Computed values

Task: estimate the PBEsol result for BaSrZrSnO6 (Pmmm).
Answer: ε∞ (isotropic average) 4.531 and n∞ (orientational average) 2.129

Q: What does LDA give for the (0001) surface of Zr3N2 (R-3c) (10.5 Å film) (remark: doubtful: it includes the strain energy of another functional's geometry)?
A: The surface energy is 2.78 J/m².

Q: What does MACE-MPA-0+D3(BJ) (machine-learned potential) give for a two-dimensional crystal of rhombohedral SbInSeTe2 (R3m) (2 ML)?
A: The energy of cleavage is 0.47 J/m².

Q: What does PBE give for the (100) face of orthorhombic TiMo3N2 (Imm2) (8.5 Å thick)?
A: The surface energy is 2.08 J/m².

Task: estimate the PBEsol result for the (11-20) face of trigonal ordered Hg0.5Zn0.5S0.5Se0.5 (P3m1) (8.1 Å thick).
Answer: surface energy 0.20 J/m²

Task: estimate the PBE result for the (11-20) surface of CdHgSSe (P3m1) (6.5 Å film).
Answer: calculated band gap Eg 1.45 eV

Q: What does PBEsol give for the (11-20) face of rhombohedral ordered In0.4Ga0.2Al0.4P (R3m) (8.0 Å thick)?
A: The IP is 5.48 eV.

Task: estimate the AM05 result for neutral antisite molybdenum on the hafnium sublattice (MoHf) in cubic ordered Hf0.5Zr0.5Mo2 (F-43m) (24-atom simulation cell).
Answer: density of states within about 0.4 eV of the Fermi energy 0.679 states/eV per atom

Q: What does PBE give for trigonal Nb3Mn8Al (P3m1)?
A: The enthalpy of formation is -0.22 eV per atom.

Q: What does r2SCAN give for the (010) face of monoclinic LaCu2InO4 (C2/m) (3.6 Å thick)?
A: The surface energy is 0.68 J/m².

Task: estimate the HSE06@PBE result for SnGeSe2 (P21/m).
Answer: calculated minimum direct band gap 1.240 eV

Task: estimate the PBE+D3(BJ) result for a two-dimensional crystal of monoclinic CaH4CdO4 (P2/m) (2 ML).
Answer: thickness between the outermost atoms 8.986 Å and average interlayer spacing 4.726 Å